formula & case & method & fraction of the mode's kinetic energy localized on the defect's O atom & fraction of the mode's kinetic energy localized on the defect's Mg atom & vibration angle of the defect's O atom from a ⟨100⟩ direction [deg] \\
\hline
zinc-blende gallium arsenide & (O$_{As}$ + Mg$_{Ga}$) complex, charge -2, Cs symmetry, local vibrational mode: the 2nd highest of 3, shared by the defect's O and Mg & DFT-r2SCAN & 0.75 & 0.21 & 24 \\